Simulation summary

Na2Ga2S3Se (space group C2) by PET-OMAD-S (machine-learned potential) → bulk modulus 32 GPa
gamma-TaNO, -3% uniaxial strain along [001] by GGA-PBEsol → static dielectric constant 39.7
A15 Mo3Ge (space group #223) by vdW-DF-cx → density of states within about 0.4 eV of the Fermi level 0.483 states/eV per atom
ordered CdS0.2Se0.2Te0.6 (space group #160) by LDA → volume 30.4 Å³ per atom
Ga2O3 (space group #62) by r²SCAN → long-wavelength refractive index (mean over directions) 1.884 [measured: Ga2O3 (C2/m): refractive index = 1.88 (single crystal, at 980 nm, higher of two values)]
Fe2Ni3Ag (space group P4/mmm) by PBEsol+SOC → net magnetic moment 1.14 μB per atom
Ag4BC (space group P4/mmm) by PBEsol+D3(BJ) → density of states within about 0.4 eV of the Fermi level 0.477 states/eV per atom
Co3N (space group #182) by PBEsol+SOC → density of states within about 0.2 eV of the Fermi level 1.219 states/eV per atom, largest spin moment on one atom 0.830 μB, largest orbital moment on one atom, in size 0.028 μB
InGa5ScP7 (space group #160) by r²SCAN (remark: without LO-TO splitting) → highest zone-center phonon frequency 402 cm⁻¹
Pb6SSe5 (space group #12) by PET-OMat-S (machine-learned potential) → bulk modulus 45 GPa
RbCaSbCl6 (space group #149) by AM05 → volume 35.0 Å³ per atom
ScGaN2 (space group R-3m) by LDA → volume 10.0 Å³ per atom
InSbO3 (space group #160), at 1.5 GPa by r2SCAN0 → calculated smallest direct gap 5.870 eV
HfNb2Te6 (space group #162) by SCAN+rVV10 → calculated band gap 0.00 eV
SrAg2S2 (space group #164) by WC → hole mass (harmonic mean over directions) 0.316 m_e
Ta3Nb3S4 (space group Amm2) by rVV10 → shear modulus (Hill average) 50.39 GPa, Young's modulus (Hill average) 124.6 GPa, highest zone-centre vibration of the computed cell 320.1 cm⁻¹, energy of mixing from Nb3S2 and Ta3S2 in the I4/mmm structure 8.637 meV/atom, Poisson's ratio (Hill average) 0.236
Zr2RuN3 (space group #164), on the lattice of Zr2NbN3 by GGA-PBEsol → density of states within about 0.2 eV of the Fermi level 0.367 states/eV per atom, Drude plasma energy (mean over directions) 4.818 eV, Drude plasma energy (in the basal plane) 4.632 eV, Drude plasma energy (along c) 5.170 eV, resistivity times mean free path, ρλ (mean over directions) 12.19 10⁻¹⁶ Ω m², resistivity times mean free path, ρλ (in the basal plane) 13.54 10⁻¹⁶ Ω m²
LaAlSn (space group #187) by LDA → lowest optical phonon at the zone centre (negative if imaginary) -55.33 cm⁻¹
Ta2SiC (space group R-3m) by HSE → density of states within about 0.2 eV of the Fermi level 0.531 states/eV per atom, mean Fermi velocity 6.229 10⁵ m/s
ordered Cd0.75Zn0.25Se (space group #156) by HSE → calculated band gap 1.63 eV
Pd3Al2 (space group #139) by LDA → density of states within about 0.2 eV of the Fermi level 0.323 states/eV per atom
BaSrCaFeO5 (space group #44), at 8 GPa by MVS (remark: doubtful) → net magnetic moment 0.44 μB per atom
CaHfSb (space group #129) by HSE → formation energy -0.76 eV per atom
ordered Ba1.5Sr0.5ZnBiSb (space group #6) by rev-vdW-DF2 (remark: doubtful: it includes the strain energy of another functional's geometry) → formation energy -0.78 eV per atom